formula, space group, theory, largest static d for like polarisations [pm/V], powder-averaged static d [pm/V]
Nb2O2(SO4)3, Pna21, "r2SCAN, static, by perturbation theory", 2.32, 1.297